Task: estimate the PBE result for NiPtIr<sub>2</sub>Si<sub>4</sub> [Pm, no. 6] (-0.8% isotropic strain within the (100) plane).
Answer: density of electronic states g(E) within roughly 0.2 eV on either side of the Fermi level 0.229 states/eV per atom and ⟨σ<sub>∥</sub>⟩ (tension positive) -2.679 GPa

Q: What does r²SCAN+rVV10 give for WNbS<sub>2</sub>Te<sub>2</sub> [P-6m2, no. 187] (sheared by +0.75% between the [11-20] and [0001] axes)?
A: The density of electronic states g(E) within roughly 0.2 eV on either side of the Fermi level is 0.774 states/eV per atom, the E<sub>strain</sub> is 0.067 meV per atom and the σ<sub>shear</sub> is 0.117 GPa.

Task: estimate the r²SCAN result for Ag<sub>3</sub>Ni [Pmm2, no. 25].
Answer: density of electronic states g(E) within roughly 0.2 eV on either side of the Fermi level 0.525 states/eV per atom

Task: estimate the PBEsol result for fcc Pd.
Answer: density of electronic states g(E) within roughly 0.2 eV on either side of the Fermi level 2.126 states/eV per atom, mean magnitude of the group velocity on the Fermi surface 2.942 10⁵ m/s, modulus of rigidity (Hill average) 53.15 GPa, Young's modulus E in the Hill approximation 146.7 GPa, elastic stiffness c11 245.1 GPa and elastic stiffness c12 183.5 GPa
As measured, it has a shear modulus of 43 GPa (polycrystal), a Young's modulus of 123 GPa (fcc), a C11 of 227.1 GPa (cubic, single crystal) and a C12 of 176 GPa (fcc, 298 K).